hybrid DFT (HSE06) run on F_ad on free-standing ML 2H-MoS2 at 2% tensile biaxial strain (remark: such sites, shapes and spins missed their lab check) finished: elevation of the fluorine atom above the sheet's outer plane of atoms with charge 0 = 1.61 Å, atomic charge of F by Bader partitioning, total charge 0 = -0.57 e, N_↑ − N_↓ (q = -1) = 0.0 μB, nearest-neighbor F–S distance in charge state -1 = 2.46 Å, elevation of the fluorine atom above the sheet's outer plane of atoms with charge -1 = 1.65 Å, atomic charge of F by Bader partitioning, total charge -1 = -0.75 e